When C interstitial at the asymmetric 86° (8 -9 1 5)/(4 -3 -1 -15) grain boundary in hcp Ru (site ranked 80 of 84 from the most stable by a learned potential, 0.97 solute atoms per nm²) is calculated with r2SCAN, the nearest-neighbour C–Ru spacing (minimum) is 1.83 angstrom, the net Bader charge of the C solute atom is -0.75 e and the volume of the Voronoi polyhedron around the C solute is 9.3 Å3.